| Formula | Symmetry | Case | Theory | Remark | Conduction band minimum below the vacuum level [eV] |
|---|---|---|---|---|---|
| BeCd<sub>4</sub>Te<sub>5</sub> | Imm2 | (100) surface, 4.4 Å film | HSE | - | 3.01 |
| K<sub>2</sub>NaCrH<sub>6</sub> | Fm-3m | (110) surface, 8.5 Å film | HSE | - | 2.06 |
| CaAg<sub>2</sub>GeF<sub>8</sub> | Cmmm | (010) surface, 11.4 Å film | GGA-PBEsol | - | 4.49 |
| GaAlSb2 | Pmn21 | (100) surface, 13.0 Å film | HSEsol+SOC | - | 3.83 |
| ordered Mg<sub>0.25</sub>Cd<sub>0.5</sub>Zn<sub>0.25</sub>O | C2/m | (010) surface, 6.3 Å film | r²SCAN+rVV10 | - | 4.55 |
| YbBr<sub>2</sub> (ytterbium dibromide) | Pnnm | (010) surface, 16.9 Å film | TASK | 4f levels left out | 1.17 |
| Pb5STe4 | R-3m | (11-20) surface, 9.0 Å film | r²SCAN | - | 3.62 |
| ordered RbCl<sub>0.8</sub>I<sub>0.2</sub> | C2/m | (100) surface, 13.7 Å film | GGA-PBEsol | - | 1.11 |
| ordered Si<sub>0.5</sub>Ge<sub>0.25</sub>Sn<sub>0.25</sub> | Ama2 | (100) surface, 8.0 Å film, hydrogen-capped | LDA | - | 3.49 |
| ordered Cd<sub>0.2</sub>Hg<sub>0.8</sub>Te | Imm2 | (100) surface, 6.9 Å film | r²SCAN | doubtful: the cells may differ in a second way, such as a distortion that only some of them made, so their differences needn't come from the stated change | 3.99 |
| Cu<sub>2</sub>CdSiS<sub>3</sub>Se | Cm | (010) surface, 11.6 Å film | r²SCAN+D3(BJ)-ATM | - | 4.12 |
| ordered Rb<sub>0.5</sub>Na<sub>0.5</sub>PbAs | P3m1 | (11-20) surface, 4.3 Å film | AM05 | - | 1.55 |
| PbGeTeO<sub>6</sub> | P312 | (11-20) surface, 7.7 Å film | r²SCAN | - | 4.61 |
| YAlN<sub>2</sub> | Pna2<sub>1</sub> | (010) surface, 10.5 Å film | HISS+SOC | - | 1.36 |
| WMo<sub>2</sub>Se<sub>4</sub>Te<sub>2</sub> | - | Bi<sub>Se</sub> (site 2 of 4) in a sheet, 1 in 12 | MS0 | doubtful | 5.24 |
| CsBrF<sub>6</sub> (cesium hexafluorobromate(V)) | R-3m | (11-20) surface, 8.6 Å film | r²SCAN-L | - | 4.42 |
| Y2Sc3GaN6 | C2/m | (100) surface, 20.6 Å film | HSE | - | 2.14 |
| InClBr2 | C2 | sheet, 3 layers | r²SCAN | - | 4.23 |
| Cd2SnBr6 | C2/m | sheet, 2 layers | r²SCAN+D3(BJ) | - | 3.63 |
| Na<sub>3</sub>H<sub>2</sub>I | - | (100) film, about 9 Å thick (on the ordered crystal's own axes), with K for the outermost Na | GGA-PBEsol | - | 0.83 |
| In<sub>3</sub>As<sub>2</sub>Sb | Cmc2<sub>1</sub> | (110) surface, 13.0 Å film | HSE | - | 3.97 |
| ordered WSe<sub>0.5</sub>Te<sub>1.5</sub> | P2<sub>1</sub>/m | sheet, 1 layer | r²SCAN+rVV10 | doubtful | 3.84 |
| NiC<sub>4</sub>N<sub>2</sub>H<sub>8</sub>O<sub>4</sub> | C2/m | sheet, 2 layers | HSEsol | - | 2.71 |
| Pb<sub>3</sub>S<sub>2</sub>Br<sub>2</sub> | C2/m | (110) surface, 8.0 Å film | LDA | - | 3.78 |
| InAlS<sub>3</sub> | Cmc2<sub>1</sub> | sheet, 3 layers | HSE06+D3 | - | 4.31 |
| Mg<sub>2</sub>Al<sub>2</sub>S<sub>3</sub>Te<sub>2</sub> | P-3m1 | sheet, 1 layer | r²SCAN+rVV10 | - | 2.69 |
| Re2SSe3 | P-1 | 2D slab, 2 layers | MS0 | - | 3.99 |
| full-Heusler Ba<sub>2</sub>AuSb | - | (110) surface, 14.3 Å film | HSE | - | 2.43 |
| NaInSi2O6 | C2/c | (001) surface, 5.1 Å film | r²SCAN | - | 4.33 |
| Sb<sub>2</sub>Se<sub>3</sub> (diantimony triselenide) | - | sheet | HSE06@PBE | - | 4.16 |
| InGa<sub>2</sub>P<sub>2</sub>Sb | Cm | (010) surface, 6.2 Å film | vdW-DF | - | 4.54 |
| Pb<sub>3</sub>CdS<sub>2</sub>Se<sub>2</sub> | R-3m | (11-20) surface, 10.4 Å film | HISS+SOC | - | 4.45 |